Hf2TiVO8 (space group Cm), +3.6% biaxial strain in the (001) plane, other dimensions held | MACE-MPA-0+D3(BJ) (machine-learned potential) | strain energy 28.15 meV per atom | avg. in-plane stress (+ = tension) 8.151 GPa